First-principles data

an oxygen vacancy in a stack of (001)-oriented monoclinic HfO$_2$ between two TaC(001) electrodes (4.7 Å from the electrode's outer plane at interface 2, in the monoclinic HfO2, at a site bonded to 3 Hf, 7.5×10¹³ per cm²) was studied in r²SCAN (remark: one site in one model), where its electrons donated by the defect to the electrode (Bader) equals 0.46 and its closest Hf-Hf approach across the vacancy equals 3.39 Å.
Within GGA-PBEsol, C on O's site in a stack of amorphous HfO$_2$ between TaN(001) electrodes (2.1 Å from the electrode's outer plane at interface 1, at a site bonded to 3 Hf + 1 Ta, 8.0×10¹³ per cm²) (remark: one site in one model) is found to have an electrons donated by the defect to the electrode (Bader) of 0.00 and a Bader partial charge of C of -1.74 e.
Within HSE, interstitial O in a stack of amorphous HfO2 between Pt(111) electrodes (1.7 Å from the electrode's outer plane at interface 1, 9.9×10¹³ per cm²) (remark: one site in one model; the defect moves or rebonds away from this site; run without spin) is found to have an electrons donated by the defect to the electrode (Bader) of -0.93 and a Bader partial charge of O of -1.21 e.
Within LAK, substitutional Cl_O in the a-SiO$_2$-based stack between W(110) electrodes, O excess 1.8 nm⁻² (2.2 Å from the electrode's outer plane at interface 1, at a site bonded to 1 Si + 2 W, 8.8×10¹³ per cm²) (remark: one site in one model; the defect moves or rebonds away from this site) is found to have an electrons donated by the defect to the electrode (Bader) of -0.25 and a Bader partial charge of Cl of -0.65 e.
Within LAK, an extra O atom at an interstitial site in a stack of amorphous HfO$_2$ between Ti$_3$AlC(001) electrodes (1.8 Å from the electrode's outer plane at interface 2, 7.2×10¹³ per cm²) (remark: one site in one model) is found to have an electrons donated by the defect to the electrode (Bader) of -0.95 and a Bader partial charge of O of -1.54 e.
Within HSE, F replacing O in the TiN(001)/m-HfO$_2$(010)/TiN(001) MIM stack (4.4 Å from the electrode's outer plane at interface 1, in the monoclinic HfO2, at a site bonded to 3 Hf, 9.4×10¹³ per cm²) (remark: one site in one model; includes another atom's leaving its site) is found to have an electrons donated by the defect to the electrode (Bader) of 0.52, a shortest bond distance from the F atom, to a neighboring Hf of 2.17 Å and a Bader partial charge of F of -0.82 e.
an extra O atom at an interstitial site in a stack of amorphous Ta$_2$O$_5$ between TiN(001) electrodes (1.9 Å from the electrode's outer plane at interface 2, 8.6×10¹³ per cm²) was studied in r²SCAN (remark: one site in one model), where its electrons donated by the defect to the electrode (Bader) equals -0.72, its shortest bond distance from the O atom, to a neighboring Ti equals 1.96 Å and its Bader partial charge of O equals -1.21 e.
H interstitial in a metal–insulator–metal stack of amorphous Al$_2$O$_3$ with Ru(0001) electrodes (1.1 Å from the electrode's outer plane at interface 1, 10.5×10¹³ per cm²) was studied in GGA-PBEsol (remark: one site in one model), where its electrons donated by the defect to the electrode (Bader) equals -0.23 and its Bader partial charge of H equals -0.24 e.
Within HSE, substitutional C_O in the a-SiO$_2$-based stack between Ru(0001) electrodes, O excess 1.1 nm⁻² (1.1 Å from the electrode's outer plane at interface 1, at a site bonded to 1 Ru + 1 Si, 10.5×10¹³ per cm²) (remark: one site in one model; the defect moves or rebonds away from this site; run without spin) is found to have an electrons donated by the defect to the electrode (Bader) of -0.01 and a Bader partial charge of C of -1.29 e.
interstitial O in a stack of amorphous Al2O3 between Pt(111) electrodes (1.5 Å from the electrode's outer plane at interface 2, 9.9×10¹³ per cm²) was studied in HSE (remark: one site in one model; run without spin), where its electrons donated by the defect to the electrode (Bader) equals -1.05 and its Bader partial charge of O equals -1.17 e.
F on O's site in a stack of amorphous HfO2 and amorphous SiO2 between TiN(001) electrodes with 1.7 more O per nm² (2.1 Å from the electrode's outer plane at interface 1 (with the amorphous HfO2), at a site bonded to 2 Hf + 1 Ti, 8.6×10¹³ per cm²) was studied in GGA-PBEsol (remark: one site in one model), where its electrons donated by the defect to the electrode (Bader) equals 0.43 and its Bader partial charge of F equals -0.78 e.
Si on Hf's site in a stack of amorphous HfO$_2$ between Ru(0001) electrodes (3.0 Å from the electrode's outer plane at interface 1, at a site bonded to 5 O + 3 Ru, 10.5×10¹³ per cm²) was studied in LAK (remark: one site in one model; includes another atom's leaving its site), where its electrons donated by the defect to the electrode (Bader) equals -0.17 and its Bader partial charge of Si equals 3.34 e.
F on O's site in a stack of orthorhombic Hf0.5Zr0.5O2 between W(001) electrodes (2.2 Å from the electrode's outer plane at interface 2, at a site bonded to 1 W + 2 Zr, 7.5×10¹³ per cm²) was studied in r²SCAN (remark: one site in one model), where its electrons donated by the defect to the electrode (Bader) equals 0.26, its shortest bond distance from the F atom, to a neighboring Zr equals 2.2 Å and its Bader partial charge of F equals -0.81 e.
interstitial N in an W(110)-electroded amorphous HfO$_2$ stack with an areal O excess of 6.2 nm⁻² (1.3 Å from the electrode's outer plane at interface 1, 8.8×10¹³ per cm²) was studied in r²SCAN (remark: one site in one model), where its electrons donated by the defect to the electrode (Bader) equals -1.33, its shortest bond distance from the N atom, to a neighboring W equals 2.07 Å and its Bader partial charge of N equals -1.64 e.
Within HSE, interstitial O in a stack of amorphous Al2O3 between TaN(001) electrodes with 4.8 more O per nm² (2.0 Å from the electrode's outer plane at interface 2, 8.0×10¹³ per cm²) (remark: one site in one model; the defect moves or rebonds away from this site) is found to have an electrons donated by the defect to the electrode (Bader) of -0.80 and a Bader partial charge of O of -1.20 e.
interstitial O in a stack of monoclinic ZrO$_2$(010) between TiN(001) electrodes with 5.5 extra O per nm² (2.5 Å from the electrode's outer plane at interface 1, 9.2×10¹³ per cm²) was studied in HSE (remark: one site in one model), where its electrons donated by the defect to the electrode (Bader) equals -0.93 and its Bader partial charge of O equals -1.15 e.
Within GGA-PBEsol, La on Zr's site in a stack of orthorhombic Hf0.5Zr0.5O2 between TiN(111) electrodes with 5.6 more O per nm² (2.9 Å from the electrode's outer plane at interface 2, at a site bonded to 6 O, 6.3×10¹³ per cm²) (remark: one site in one model) is found to have an electrons donated by the defect to the electrode (Bader) of -0.34 and a Bader partial charge of La of 2.04 e.
Within LAK, N_i in a supercell of m-HfO$_2$(010) between Mo(110) electrode slabs (1.4 Å from the electrode's outer plane at interface 1, 9.4×10¹³ per cm²) (remark: one site in one model) is found to have an electrons donated by the defect to the electrode (Bader) of -1.30 and a Bader partial charge of N of -1.71 e.
O vacancy (V_O) in an MIM stack of amorphous Al$_2$O$_3$ with TiN(001) electrodes, 5.2 more O atoms/nm² (2.1 Å from the electrode's outer plane at interface 2, at a site bonded to 1 Al + 1 Ti, 8.6×10¹³ per cm²) was studied in LAK (remark: one site in one model), where its electrons donated by the defect to the electrode (Bader) equals 0.79.
Within r²SCAN, interstitial H in a stack of amorphous Al2O3 between Mo(110) electrodes (1.3 Å from the electrode's outer plane at interface 1, 8.9×10¹³ per cm²) (remark: one site in one model) is found to have an electrons donated by the defect to the electrode (Bader) of -0.33, a shortest bond distance from the H atom, to a neighboring Mo of 1.81 Å and a Bader partial charge of H of -0.50 e.
an O vacancy in an O-enriched stack of amorphous Al$_2$O$_3$ between W(110) electrodes, 6.2 extra O per nm² (7.5 Å from the electrode's outer plane at interface 1, in the amorphous Al2O3, at a site bonded to 3 Al, 8.8×10¹³ per cm²) was studied in r²SCAN (remark: one site in one model; unstable Bader basins), where its electrons donated by the defect to the electrode (Bader) equals 0.95.
an O vacancy in a stack of amorphous SiO2 between TiN(001) electrodes with 1.7 more O per nm² (2.0 Å from the electrode's outer plane at interface 1, at a site bonded to 2 Si + 1 Ti, 8.6×10¹³ per cm²) was studied in LAK (remark: one site in one model), where its electrons donated by the defect to the electrode (Bader) equals 0.04.
Within GGA-PBEsol, interstitial Cl in an Mo(110)-electroded amorphous SiO$_2$ stack with an areal O excess of 1.8 nm⁻² (1.9 Å from the electrode's outer plane at interface 1, 8.9×10¹³ per cm²) (remark: one site in one model) is found to have an electrons donated by the defect to the electrode (Bader) of -0.50 and a Bader partial charge of Cl of -0.55 e.